## AuHg4Zr [No. 191]
LDA results
remark: doubtful: it includes the strain energy of another functional's geometry
formation energy: -0.10 eV per atom

## AlAuTa2 [No. 35]
PBEsol results
formation energy: -0.18 eV per atom

## CaAs2 [P21/m]
SevenNet-0 (machine-learned potential) results
remark: doubtful: it relaxed to a cell whose proportions differ from the given one's by over 8%
formation energy: -0.75 eV per atom

## BGa3In2Sb6 [No. 25]
PBEsol results
formation energy: 0.08 eV per atom